Simulation summary

| compound | space group | case | method | remark | result |
|---|---|---|---|---|---|
| Ba3CaMgSi2N6 | Cc | - | r2SCAN+U ΔSCF, scaled to measurement | - | predicted lowest Ce³⁺ 4f → 5d excitation energy 1.60 eV |
| 2H-tungsten sulfoselenide | P6₃mc | interstitial hydrogen | the study of a defect (r2SCAN+rVV10, against HSE06's band edges) | - | energy of formation of the defect with the Fermi energy at the gap centre, in the growth limit that favours it 1.97 eV |
| Mn₄NiBi₂ | I4/mcm | - | r2SCAN meta-GGA | - | bulk modulus K 64 GPa |
| CsLi₁₄TaSb₄S₂₀ | P2₁ | - | r2SCAN+rVV10 | - | G 11 GPa; modulus of elasticity in tension 29 GPa |
| AlTi₄Ge₂AsO₁₆ | Pmma | - | r2SCAN+rVV10 | - | volume per atom 10 Å³/atom |
| Pb₃Ru₃O₁₀ | P3̄m1 | - | r2SCAN meta-GGA | - | D_calc 8.76 g/cc; formation energy ΔE_cp relative to the most competing phases -4 meV per atom; E_coh 4.73 eV/atom; N(E_F) 0.25 per eV per atom |
| V₂Mo₂O₁₁ | P2₁/m | - | r2SCAN meta-GGA | - | formation energy per atom -2.2 eV/atom |
| Bi₂Mg₅NiO₉ | Aem2 | - | r2SCAN+U | - | calculated E_g (direct) 1.66 eV |
| LuV₂₁Te₂₂Se₁₇S₃ | Cm | - | r2SCAN meta-GGA | - | volume per atom 24 Å³/atom |
| (0001) Ag₅Al₂O₄ surface | P3̄m1 | - | r2SCAN meta-GGA | - | γ_surf 1.0 J m⁻² |
| AgHgCdGaS4 | Pc | - | DD-r2SCANH with spin-orbit coupling | - | calculated band gap 2.0 eV |
| ScTa₃N₆ | Ia3̄ | - | r2SCAN meta-GGA | - | G 120 GPa; modulus of elasticity in tension 312 GPa |
| Hg3As2Se6 | I-43m | - | r2SCAN+rVV10 | - | volume per atom 30 Å³/atom |
| (111̄) K₃NaSn₂S₆ surface | C2/m | - | r2SCAN+rVV10 | - | γ_surf 0.3 J m⁻² |
| AgPaO₃ | R3̄c | - | r2SCAN meta-GGA | - | D_calc 8.67 g/cc; formation energy ΔE_cp relative to the most competing phases 10 meV per atom; E_coh 6.28 eV/atom |
| Ge2VO6 | Cmmm | - | r2SCAN+U | - | D_calc 5.69 g/cc; formation energy ΔE_cp relative to the most competing phases 0 meV per atom |
| Ti₂Nb₄N₃Cl₅F | P1̄ | - | r2SCAN+D4 | - | E_exf per unit area 11.8 meV/Å² |
| BaAc₅Sb₂Te₃S | P4/mmm | - | r2SCAN+rVV10 | - | volume per atom 37 Å³/atom |
| ZnTcO₃F₃ | Pmn2₁ | - | r2SCAN meta-GGA | - | total magnetic moment per atom 0.0 μ_B/atom |
| Gd₆CmO₁₂ | R3̄ | - | r2SCAN meta-GGA | - | D_calc 8.29 g/cc; formation energy ΔE_cp relative to the most competing phases 3 meV per atom; E_coh 6.68 eV/atom |
| HgGa2O4 | Pnma | - | r2SCAN meta-GGA | - | formation energy per atom -1.6 eV/atom |
| Li8HfO6 | R-3 | (0001) surface | the study of adsorption in HSE06 (starting from r2SCAN's structures) | - | HSE06-calculated carbon adsorption energy ΔE_C 5.59 eV |
| AsS3 | R32 | - | r2SCAN+rVV10 | - | formation energy per atom 0.0 eV/atom |
| GdGa₁₈B₅N₂₄ | P1 | - | r2SCAN meta-GGA | the magnetic order is undecided | total magnetic moment per atom 0.1 μ_B/atom |
| Ni₅CuP₄ | I4̄m2 | - | r2SCAN meta-GGA | - | volume per atom 13 Å³/atom |
| keithconnite (Pd₂₀Te₇) | - | (112̄0) slab | r2SCAN meta-GGA | - | γ_surf 0.8 J m⁻² |
| Li₂MgZn₄TiS₈ | P4̄ | - | r2SCAN meta-GGA | - | D_calc 3.07 g/cc; E_coh 3.65 eV/atom |
| KNbO2 | P-6m2 | - | r2SCAN+rVV10 | - | G 99 GPa; modulus of elasticity in tension 247 GPa |
| KBeSb | P6₃/mmc | - | HSE06 hybrid DFT | - | calculated E_g (direct) 1.69 eV; calculated band gap with SOC 1.18 eV; D_calc 3.39 g/cc; formation energy ΔE_cp relative to the most competing phases 18 meV per atom |
| t-barium tetrafluorostannate | - | - | DD-r2SCANH with spin-orbit coupling | - | bandgap difference (lowest direct − fundamental, DD-r2SCANH) 0.05 eV |
| C12A7 | I4̄ | - | r2SCAN meta-GGA | - | G 54 GPa; modulus of elasticity in tension 138 GPa |
| Ti₃BeGe₄Sb₂ | P4/nmm | - | r2SCAN meta-GGA | - | total magnetic moment per atom 0.0 μ_B/atom |